Calculated properties

Within rev-vdW-DF2, the surface step CH2CC* + O* → CHCC* + OH* on the (0001) face of ruthenium (remark: not checked against measurements) is found to have a reaction energy E_rxn, non-interacting separate adsorbates of 0.72 eV.